First-principles data

A defect pair of an interstitial hydrogen atom and a missing silicon atom in 4H-SiC (P63mc) (4H polytype, charge -1, spin 1, on the hexagonal site of Si, about C3v symmetry, nucleus: C with 4 Si at 1.88 to 1.90 Å, 2.97 Å from the atom with the most spin, mean of 6 alike) was studied in PBEsol on HSE06 geometries, where its carbon-13 contact hyperfine coupling equals 5.73 MHz, its dipolar ¹³C hyperfine coupling constant T (A∥ = a_iso + 2T) equals 2.21 MHz and its net spin within the atom's Voronoi cell equals 0.041 electrons.
Within HSE06, a defect pair of a vacancy and a substitutional oxygen atom in cubic diamond (C) (charge -2, spin 1, about Cs symmetry, nucleus: C with 4 C at 1.54 to 1.56 Å, 4.42 Å from the atom with the most spin, mean of 2 alike) is found to have a carbon-13 contact hyperfine coupling of 14.7 MHz, a dipolar ¹³C hyperfine coupling constant T (A∥ = a_iso + 2T) of 1.86 MHz, a net spin within the atom's Voronoi cell of 0.029 electrons, a l = 0 projected spin population in the atom's PAW sphere of 0.004 electrons and a Np↑ − Np↓ in the atom's PAW sphere of 0.018 electrons.